First-principles data

DD-PBE0 run on rubidium azide (R-3m), on the lattice of KN3 finished: calculated smallest direct gap = 7.906 eV
HSE06 hybrid DFT run on Pd5Sn (C2) finished: bulk modulus = 167 GPa
DFT (PBEsol) run on Hg3Cd5S8 (R3m) finished: lowest optical phonon at the zone centre (negative if imaginary) = 16.28 cm⁻¹, mean lattice thermal conductivity at 300 K = 2.383 W/(m K), lattice thermal conductivity across the c axis at 300 K = 2.683 W/(m K), lattice thermal conductivity along the c axis at 300 K = 1.782 W/(m K), mean lattice thermal conductivity at 300 K with a single isotope of each element = 2.423 W/(m K)
WC run on Sr4LaZn (P4/mmm) finished: volume = 38.2 Å³/atom
r2SCAN meta-GGA run on NiTeSe (Pmn21) finished: electron-phonon coupling constant λ = 0.444, electrons' mean free path at 300 K = 5.108 nm
GLLB-SC run on SrZn2P2 (P-3m1) (remark: doubtful) finished: mean electron effective mass = 0.22 m_e
DFT (PBEsol) run on ordered PtSi0.5Ge1.5 (Pm) finished: volume = 17.0 Å³/atom
r2SCAN meta-GGA run on ordered NaBr0.75I0.25 (I-42m) finished: formation energy = -1.72 eV/atom
AM05 run on TiIrFeGe (I-4m2) finished: density of states within about 0.2 eV of the Fermi level = 0.429 states/eV per atom, mean Fermi velocity = 4.029 10⁵ m/s
MACE-MPA-0 (machine-learned potential) run on InZnRhO4 (Imma) finished: elastic Debye temperature = 393.2 K
DFT (PBEsol) run on V2CuS4 (Imm2), at 20 GPa finished: calculated band gap = 0.00 eV; vs experimental value: V2CuS4 (spinel, Fd-3m) at ambient pressure: band gap = 0 eV (a metal, no gap)
DFT (PBEsol) run on WTi2O6 (C2) finished: lattice constant a = 10.01 Å, lattice constant b = 5.726 Å, lattice constant c = 6.520 Å, density = 3.336 g/cm³, mean distance to the nearest neighbour = 1.821 Å, β of the conventional cell = 90.12 °